According to vdW-DF, a substitutional Hf impurity at the La site in cubic BaLa$_{2}$O$_{4}$ (Fd$\bar{3}$m, cubic) (1-in-8 replacement) (remark: doubtful: it includes the strain energy of another functional's geometry) has a substitution energy of 1.16 eV. At the DFT (LDA) level, Sn substituting for Ga (4-fold site) in Ca2ZnGa3Al4 (P-4m2) (1 in 12) (remark: doubtful: it includes the strain energy of another functional's geometry) shows a substitution energy of 0.57 eV. According to DFT-r2SCAN, a substitutional Bi impurity at the Si site (next to 3 Ge and 1 Sn) in trigonal Sn$_{5}$Ge$_{4}$Si$_{3}$ (P3m1, trigonal) (1-in-9 replacement) (remark: doubtful) has a substitution energy of 0.07 eV. At the DFT-PBEsol level, a substitutional Sn impurity at the Hf site in orthorhombic ordered Hf$_{0.5}$Zr$_{1.5}$N (Cmmm, orthorhombic) (1-in-4 replacement) shows a substitution energy of 2.73 eV. According to DFT-PBEsol, Sb substituting for Te (next to 2 Cd and 2 Hg) in Cd3HgSe2Te2 (Cm) (1 in 8) has a substitution energy of 1.18 eV. According to DFT-PBEsol, Cs substituting for Rb (7-fold site) in Rb2LiAsO4 (P21) (1 in 8) (remark: doubtful: it relaxed to a cell whose proportions differ from the given one's by over 8%) has a substitution energy of 0.00 eV. According to PET-OMat-S (machine-learned potential), a substitutional Nb impurity at the Zr site (site 2 of 2) in tetragonal ordered Hf$_{0.25}$Zr$_{0.75}$O$_{2}$ (I$\bar{4}$2m, tetragonal) (1-in-12 replacement) has a substitution energy of 2.81 eV. At the DFT-PBEsol level, a substitutional Nb impurity at the Sc site in trigonal ScZrSnC (P$\bar{3}$m1, trigonal) (1-in-8 replacement) shows a substitution energy of 0.02 eV. According to PET-MAD-S 1.6 (machine-learned potential), a substitutional Ge impurity at the Sn site in kesterite Ag$_{2}$ZnSnS$_{4}$ (1-in-4 replacement) has a substitution energy of 0.13 eV. At the DFT-PBEsol level, a substitutional F impurity at the O site (site 2 of 3) in monoclinic BaV$_{2}$O$_{6}$ (C2/m, monoclinic) (1-in-36 replacement) shows a substitution energy of -0.03 eV. According to PET-OMat-S (machine-learned potential), a substitutional Rh impurity at the Ge site in A15 Nb$_{3}$Ge (1-in-8 replacement) has a substitution energy of 0.26 eV. According to vdW-DF-cx, Fe substituting for Co in CoSi4 (P3121) (1 in 6) (remark: doubtful: it includes the strain energy of another functional's geometry) has a substitution energy of -0.02 eV. At the DFT-HSE06 level, a substitutional Zr impurity at the Ti site in rhombohedral ordered Hf$_{0.75}$Ti$_{0.25}$Al$_{2}$ (R3m, rhombohedral) (1-in-4 replacement) shows a substitution energy of -0.72 eV. According to DFT (LDA), a substitutional Zr impurity at the Ti site in L12 TiAl$_{3}$ (1-in-8 replacement) (remark: doubtful: it includes the strain energy of another functional's geometry) has a substitution energy of -0.24 eV. According to DFT-PBEsol, a substitutional Pb impurity at the In site in chalcopyrite CuInTe$_{2}$ (1-in-8 replacement) has a substitution energy of 0.73 eV. At the PET-OMat-S (machine-learned potential) level, Hf substituting for Zr (6-fold site) in Sc2Zr3C4 (C2/m) (1 in 9) shows a substitution energy of -0.16 eV.